Calculated properties

* δ-titanium hydride (1 1 1) (space group Fm-3m), film thickness 12.8 Å: LDA electronic density of states near the Fermi level (within about 0.2 eV) 0.742 states/eV per atom
* SrCaOsH6 (space group F-43m), Ru substituting for Os, 1 out of 4: r2SCAN unit-cell edge length a 7.428 angstrom, average distance from the dopant site to its 6 nearest neighbors 1.713 angstrom, relative change in volume per atom -0.278 %